Calculated properties

When Ca-doped polar orthorhombic Hf₀.₅Zr₀.₅O₂ (Pca2₁) with Ca on 3.12% of cation sites and charge-compensating vacancies on 1.56% of O sites ((001) film, -1% biaxial strain, Zr₁₆Hf₁₅CaO₆₃ SQS cell, homogeneous polarization switching via Pbcm with O crossing the cation planes) is calculated with r2SCAN meta-GGA (remark: the same calculation in r2SCAN+rVV10 missed its lab check; real films switch at far lower fields), the homogeneous-switching coercive field from the path's steepest slope, forward is 18.3 MV/cm and the intrinsic coercive field for backward switching, from the steepest slope of the energy path is 19.0 MV/cm. When Cu on W's site in amorphous W4N (mean over sites) is calculated with r2SCAN meta-GGA (remark: not checked against measurements; a learned potential made the glass; sites were chosen for an easy hop of the host's atom), the defect-pair binding energy with a neighbouring V_W (positive: attractive, negative: repulsive) is 0.06 eV, the vacancy-mediated migration barrier into an adjacent W vacancy is 0.41 eV and the ΔQ relative to W self-diffusion (ΔEm − Eb, vacancy mechanism, Eb > 0 for attraction) is -0.46 eV.